formula	space group	system	method	VBM depth below vacuum [eV]
ZrNF(110)	F-43m	slab thickness = 3.6 Å	AM05	5.49
Cs2ZrF6(10-10)	P-3m1	slab thickness = 5.4 Å	HSE06@PBE	8.94
HfMoAs2(010)	Imm2	slab thickness = 3.5 Å	DFT (r2SCAN)	5.24
AgTaS3(001)	Pnma	slab thickness = 18.4 Å	HSE06@PBE	6.28